amorphous-phase GeS₂, reaction S-S + HCl → S-Cl + H-S of one molecule with one S-S bond, at one 2.06 Å bond picked for a low product, with the attacked S bonded to 1 S and 1 Ge, and the leaving S to 1 S and 1 Ge at an angle of 114° to the bond, in the product; r2SCAN+rVV10 (remark: a learned potential made the glass); r(S_attacked···S_leaving) 3.16 Å; S(attacked)–Cl(molecule) distance 2.04 Å; Cl–H distance (Cl from the molecule, H the transferred atom) 6.27 Å; distance between the leaving S and the transferred H 1.35 Å